DFT results

Compound & Space group & System & Method & Remark & Result & observed \\
\hline
GeSb$_{2}$Se$_{4}$ & I-4m2, tetragonal & - & GGA-PBEsol & - & unit-cell edge length a 5.649 Å; lattice parameter c 11.14 Å; calculated density 5.903 g cm⁻³; average nearest-neighbor distance 2.791 Å & - \\
cubic gallium arsenide & - & under uniaxial strain of +1% in the [111] direction & GGA-PBEsol & - & unit-cell edge length a 5.673 Å; calculated density 5.263 g cm⁻³; average nearest-neighbor distance 2.453 Å; d$_{min}$(Ga–first shell) 2.453 Å; distance from Ga to its farthest first-shell neighbor 2.465 Å; mean lateral strain ε$_{lat}$ -0.178 % & unstrained GaAs (cubic, F-43m): density = 5.3 g/cm³ (single crystal); unstrained GaAs (zincblende, F-43m): a = 5.653 Å (300 K) \\
WMo$_{2}$N$_{3}$ & P-6m2, hexagonal & - & GGA-PBE & doubtful: it includes the strain energy of another functional's geometry & enthalpy of formation -0.25 eV per atom & - \\
ordered GaP$_{0.6}$As$_{0.4}$ & R3m, rhombohedral & - & GGA-PBE & - & calculated smallest direct gap 1.041 eV & GaP0.6As0.4 (alloy, F-43m): smallest direct gap = 2.16 eV (polycrystal, 1e+17 carriers per cm³, 300 K, electroreflectance) \\